Calculated properties

Crystal & System & Functional & Remark & Shortest lattice constant [Å] & Middle lattice constant [Å] & Longest lattice constant [Å] & Volume per formula unit [Å³] & Largest displacement from an ideal site [Å] \\
\hline
anatase TiO2 with 1 Sc for Ti and 1 P for Ti in 16 formula units & lowest arrangement found, stress-free, space group P1 & r²SCAN+rVV10 & not checked against measurements & 3.708 & 3.832 & 9.686 & 34.41 & 0.60 \\
α-PbO2-type TiO2 with 1 Ga for Ti and 1 Sb for Ti in 16 formula units & lowest arrangement found, stress-free, space group P1 & r²SCAN+rVV10 & not checked against measurements; the α-PbO2-type cell's phonons weren't tested & 4.537 & 4.903 & 5.508 & 30.63 & 0.11 \\